Computed values

Crystal, Space group, Functional, Energy of mixing from Hf8C4N and Zr8C4N in the R-3m structure [meV/atom]
Zr4Hf4C4N, No. 12, DFT-PBEsol, -0.967